{"compound": "fluorite-type CoSi2", "space_group": "Fm-3m", "method": "DFT (r2SCAN)", "density of states within about 0.2 eV of the Fermi level [states/eV per atom]": 0.321, "mean Fermi velocity [10⁵ m/s]": 7.872}
{"compound": "AgHV2O6", "space_group": "R3", "method": "DFT (PBEsol)", "density [g/cm³]": 4.880, "mean distance to the nearest neighbour [Å]": 1.693, "lattice constant a [Å]": 4.775, "lattice constant c [Å]": 15.86, "mean distance from the Ag site to its 3 nearest neighbours [Å]": 2.281}
{"compound": "TiSn3S8", "space_group": "R-3m", "method": "MACE-MPA-0 (machine-learned potential)", "volume [Å³/atom]": 22.9}
{"compound": "trigonal Ni₂CoFe", "space_group": "P3̄m1, No. 164", "method": "DFT (PBE)", "formation energy [eV/atom]": 0.01}